DFT results

Co2PdTa4Se12 (C2/m, #12), r2SCAN cell and atomic positions, with c > a > b by r2SCAN+SOC + Boltzmann transport with a constant mean free path (remark: not checked against measurements; without dispersion, so weakly bound layers or chains may lie too far apart; its Fermi surface is small, so slight doping could change this greatly) -> orbital magnetoresistance with the field perpendicular to the current (three-axis average, field × mean free path = 100 T nm) 5.4 %, orbital magnetoresistance with the field perpendicular to the current (three-axis average, field × mean free path = 1000 T nm) 160 %, three-axis-averaged longitudinal orbital magnetoresistance at Bλ = 100 T·nm 2.6 %, three-axis-averaged longitudinal orbital magnetoresistance at Bλ = 1000 T·nm 48 %